r2SCAN+rVV10 with HSE06 band edges gives orthorhombic CaH2(001) covered by fcc Ni(110), lattice match 3 (remark: this method failed a lab check: a barrier's change between two metals on one substrate) an electron barrier of 0.933 eV and a hole barrier of 3.20 eV.